Simulation summary

Q: What does DFT (r2SCAN) give for TiAgF6 (P-1, No. 2) (+1.5% biaxial strain in (001), no Poisson relaxation)?
A: The lowest zone-centre optic mode frequency (negative when imaginary) is 83.88 1/cm.

Q: What does hybrid DFT (HSE06) give for IrNi (Pm-3m, No. 221) (at the lattice parameters of IrAl) (remark: doubtful; without LO-TO splitting)?
A: The maximum zone-center phonon frequency (no LO-TO splitting) is 206 1/cm.

Q: What does rVV10 give for Sn2Pb2S2TeSe (Pm, No. 6)?
A: The m_h* (harmonic average over directions) is 0.356 m₀, the Voigt–Reuss–Hill shear modulus is 14.09 GPa, the isotropic Young's modulus in the Voigt–Reuss–Hill (VRH) scheme is 36.18 GPa and the polycrystalline Poisson's ratio ν (Hill average) is 0.284.

Task: estimate the DFT-PBEsol result for RhPdZnAl (P4mm, No. 99).
Answer: bulk resistivity × MFP, basal plane 11.79 10⁻¹⁶ Ω m², product of resistivity and electron mean free path along the c direction 20.94 10⁻¹⁶ Ω m², polycrystalline Poisson's ratio ν (Hill average) 0.340, isotropic aggregate V_P 5.446 km s⁻¹, speed of sound (shear waves, polycrystal) 2.682 km s⁻¹ and θ_D from elastic constants 377.0 K